Computed values

We ran r²SCAN on an In atom (bonded to 6 O; 3.93 Å from the defect) at an O vacancy holding one H (charge -1; as H on metal; the missing O was bonded to 2 Ga; nearest metals Ga at 1.9 Å, Ga at 2.3 Å, Zn at 2.6 Å, Ga at 2.9 Å and Zn at 3.0 Å) in amorphous multicomponent oxide with In, Ga and Zn cations in a mole ratio of 1:4:1 (remark: not checked against measurements; a learned potential made the glass; metals trap two of the electrons, and in HSE06 such forms are almost never as stable as charge +1; without the cell's charged background, about 0.2 eV higher per unit of positive charge; with the core hole its sign may differ) and found that its initial-state In 1s core-level binding energy shift relative to the In average in the defect-free film is -0.41 eV and its initial-state chemical shift of the In 1s XPS binding energy from the same atom's defect-free value is -0.09 eV.

When C trapped at a vacancy of Al in Ti2AlN in P63/mmc (C next to 3 Ti and 2 Al) is calculated with r²SCAN (remark: rough, from a coarse k-mesh), the relaxation volume is -2.6 Å^3.

We ran RPBE//r2SCAN+rVV10 on the reaction N-H* + SiH2(NEt2)2 → N-SiH2(NEt2)* + HNEt2 (first ligand exchange) on Si(100)-(2×1):NH₂,H (1 NH₂ + 1 H per dimer, all NH₂ on one side of the row) (lateral cell size 1.18 nm²) (remark: r2SCAN+rVV10 missed its lab check on barriers; a higher saddle may lie on the way; crowded by its periodic images; the by-product is still bonded) and found that its reverse activation barrier Ea,r with respect to the adsorbed products is 0.32 eV.

We ran LDA on (Zn, Sb) co-doped TiO₂ in the α-PbO₂ structure (4 Zn and 8 Sb on Ti sites per 12 f.u.) (energetically preferred among sampled configurations, mechanically free) (remark: the same calculation in r2SCAN+rVV10 missed its lab check; these methods wrongly put other TiO2 phases below rutile; the α-PbO2-type cell's phonons weren't tested) and found that its energy relative to rutile is 155.6 meV per formula unit.

We ran HSE06 on r2SCAN geometries on V-doped Ge (Fd-3m, 3.12 at.% substitutional V, 1.4×10²¹ cm⁻³) (periodic dopants in charge state q = 0, undoped lattice parameters from r2SCAN, w/o SOC, CB edge taken as Ec(L)) (remark: not checked against measurements) and found that its centroid of the majority-spin V d resonance in the conduction band, measured from the valence band maximum is 1.36 eV, its onset of the majority-spin V d-derived states in the conduction band above the VBM is 1.36 eV, its top of the V d level for majority spin inside the conduction band, VBM-referenced is 1.36 eV, its fractional occupation of the majority-spin V d level in the CB is 0.0 % and its percentage of the majority-spin V d level in the conduction band residing on V is 53 %.

We ran HSE06 on r2SCAN geometries on an O atom (bonded to 2 In and 2 Zn; 2.83 Å from the defect) at interstitial H (charge -1; as H on metal; nearest metals Zn at 1.7 Å, In at 1.9 Å, Zn at 2.7 Å, Zn at 2.8 Å and Zn at 3.0 Å) in amorphous In-Zn oxide (In:Zn = 1:5) (remark: such values missed their lab check; a learned potential made the glass; usually not the lowest form at this charge; includes a lasting rearrangement of the glass) and found that its C_Q(¹⁷O) is 2.11 MHz.

When a bilayer of HfSSe (Se-Hf-S from the bottom) on HfSSe (S-Hf-Se from the bottom) in AbC CaB stacking (sites lettered from the bottom, anions in capitals) is calculated with LDA (remark: not checked against measurements), the stacking energy relative to AbC AbC is 87.63 meV per unit cell and the vdW gap d_vdW (atomic plane to atomic plane) is 3.537 angstrom.

When Li on Pb's site in PbZrO3 in Pbam (on the 4g site with 4 O neighbours at a mean 2.50 Å, with the pure elements as reservoirs) is calculated with HSE (remark: not checked against measurements), the formation energy (EF = Eg/2) is -1.50 eV, the favoured charge state with the Fermi energy at the middle of the band gap is -1 e, the formation energy at the VBM for charge state +3 is -1.61 eV and the formation energy at the VBM for charge state -1 is 0.46 eV.